Relaxed structures from a DFT study of interstitial F at the coherent twin boundary on (112) in Nb (Im-3m)

They can include metastable forms and reference structures, such as a clean host or a free molecule. Learned potentials proposed many of the starting structures, and made any amorphous part.

A guest at one site (FNb156), relaxed in r2SCAN with the slip held:
157
Lattice="0 -9.3442 0 8.5832 4.6721 0 0 0 35.1298" pbc="T T T"
Nb 0.491 -7 0.659
Nb 3.351 -7.001 0.659
Nb 0.492 -2.327 0.659
Nb 3.353 -2.328 0.658
Nb 6.214 -2.328 0.659
Nb 6.213 2.344 0.659
Nb 2.407 -4.658 1.999
Nb 5.268 -4.659 2
Nb 8.129 -4.659 2
Nb 2.407 0.013 1.999
Nb 5.268 0.014 2
Nb 8.129 0.014 2
Nb 1.454 -6.991 3.349
Nb 1.455 -2.319 3.348
Nb 4.316 -2.32 3.349
Nb 7.176 2.353 3.35
Nb 4.315 -6.992 3.35
Nb 7.176 -2.32 3.351
Nb 0.502 -4.654 4.698
Nb 3.363 -4.655 4.699
Nb 6.224 -4.655 4.7
Nb 0.503 0.017 4.698
Nb 3.364 0.017 4.699
Nb 6.224 0.017 4.699
Nb 2.392 -6.991 6.039
Nb 2.392 -2.319 6.038
Nb 5.254 -2.321 6.039
Nb 8.115 -2.319 6.037
Nb 5.254 2.353 6.039
Nb 8.114 2.353 6.037
Nb 1.453 -4.658 7.361
Nb 4.314 -4.657 7.362
Nb 7.174 -4.657 7.361
Nb 1.453 0.014 7.36
Nb 4.313 0.013 7.36
Nb 7.175 0.012 7.36
Nb 0.618 -7 8.732
Nb 3.478 -6.998 8.736
Nb 0.617 -2.328 8.731
Nb 3.477 -2.329 8.735
Nb 6.339 -2.329 8.737
Nb 6.34 2.344 8.732
Nb 2.072 -4.666 10.093
Nb 4.933 -4.667 10.094
Nb 7.797 -4.67 10.093
Nb 2.072 0.005 10.09
Nb 4.933 0.006 10.089
Nb 7.797 0.002 10.091
Nb 0.053 -7.007 11.474
Nb 2.914 -7 11.477
Nb 0.055 -2.333 11.473
Nb 2.918 -2.33 11.479
Nb 5.78 -2.333 11.476
Nb 5.775 2.343 11.465
Nb 0.989 -4.658 12.793
Nb 3.863 -4.653 12.806
Nb 6.728 -4.669 12.795
Nb 1.003 0.011 12.785
Nb 3.862 0.018 12.787
Nb 6.716 0.015 12.785
Nb 1.946 -6.983 14.139
Nb 1.976 -2.299 14.13
Nb 4.848 -2.303 14.12
Nb 7.692 -2.31 14.141
Nb 4.813 2.362 14.127
Nb 7.686 2.361 14.122
Nb 0.071 -9.304 15.485
Nb 0.032 -4.608 15.476
Nb 2.93 -4.609 15.457
Nb 5.787 -4.64 15.494
Nb 2.899 0.074 15.471
Nb 5.747 0.051 15.48
Nb 0.955 -6.969 16.842
Nb 3.885 -2.25 16.822
Nb 1.002 -2.241 16.838
Nb 6.664 2.428 16.822
Nb 3.8 -6.934 16.86
Nb 6.696 -2.297 16.851
Nb 2.112 -4.409 18.073
Nb 7.445 0.159 18.122
Nb 7.604 -4.688 18.228
Nb 4.812 -4.637 18.223
Nb 1.929 0.058 18.232
Nb 4.718 0.066 18.21
F 0.505 -5.488 18.958
Nb 2.903 -7.029 19.616
Nb 2.879 -2.298 19.579
Nb 5.675 -2.343 19.591
Nb 5.691 2.311 19.582
Nb 8.555 2.39 19.585
Nb 8.372 -2.623 19.751
Nb 3.762 -4.707 20.941
Nb 6.606 -4.749 20.999
Nb 0.926 -4.643 20.99
Nb 0.939 -0.08 20.996
Nb 3.82 -0.017 20.962
Nb 6.617 -0.018 20.979
Nb 1.886 -7.055 22.309
Nb 1.905 -2.353 22.33
Nb 4.755 -2.392 22.314
Nb 4.753 2.293 22.315
Nb 7.626 2.271 22.331
Nb 7.592 -2.396 22.353
Nb 0.027 -4.706 23.671
Nb 2.87 -4.719 23.652
Nb 5.724 -4.743 23.675
Nb 0.016 -0.065 23.674
Nb 2.893 -0.048 23.664
Nb 5.745 -0.043 23.659
Nb 0.984 -7.061 24.978
Nb 3.83 -7.061 24.977
Nb 0.984 -2.377 24.994
Nb 3.843 -2.387 24.978
Nb 6.701 -2.398 24.971
Nb 6.697 2.282 24.987
Nb 4.701 -4.721 26.348
Nb 1.838 -4.716 26.356
Nb 7.566 -4.721 26.36
Nb 1.84 -0.046 26.363
Nb 4.697 -0.044 26.355
Nb 7.562 -0.038 26.352
Nb 0.405 -7.043 27.717
Nb 3.26 -7.044 27.717
Nb 0.395 -2.376 27.721
Nb 3.262 -2.376 27.709
Nb 6.129 -2.372 27.706
Nb 6.117 2.301 27.72
Nb 2.411 -4.699 29.093
Nb 5.274 -4.693 29.091
Nb 8.134 -4.695 29.095
Nb 2.414 -0.027 29.094
Nb 5.273 -0.028 29.09
Nb 8.132 -0.027 29.092
Nb 1.468 -7.025 30.413
Nb 1.467 -2.354 30.413
Nb 4.328 -2.353 30.407
Nb 7.19 -2.351 30.409
Nb 4.329 2.319 30.414
Nb 7.188 2.32 30.415
Nb 3.353 -4.682 31.749
Nb 6.213 -4.681 31.75
Nb 3.354 -0.012 31.749
Nb 6.213 -0.011 31.75
Nb 0.492 -4.682 31.751
Nb 0.491 -0.01 31.751
Nb 2.392 -7.014 33.098
Nb 2.394 -2.342 33.097
Nb 5.255 -2.341 33.097
Nb 8.115 -2.34 33.099
Nb 5.253 2.33 33.099
Nb 8.115 2.331 33.1
Nb 1.438 -4.671 34.449
Nb 4.298 -4.671 34.449
Nb 7.158 -4.67 34.448
Nb 1.437 0.001 34.448
Nb 4.298 0 34.447
Nb 7.159 0.001 34.449
